DFT-HSE06 predicts that monoclinic Rb2Si5O11 [C2, No. 5] has a calculated E_gap of 6.07 eV.
DFT (LDA) predicts that trigonal AlMoReO8 [P3m1, No. 156] has a calculated E_gap of 3.14 eV.